DFT results

When PtO2/MgAl2S4 bilayer is calculated with r²SCAN+rVV10 with HSE06 band edges (remark: this method failed a lab check: barrier for holes), the hole barrier from the lower sheet into the upper is 2.24 eV.